First-principles data

1. A15 Nb3Ge (space group Pm-3n): DFT (PBEsol) energy of formation -0.35 eV per atom
2. HfN4Nb2Ti (space group P2/m, #10), uniaxial strain ∥ [001]: +1%: rev-vdW-DF2 calculated band gap 0.00 eV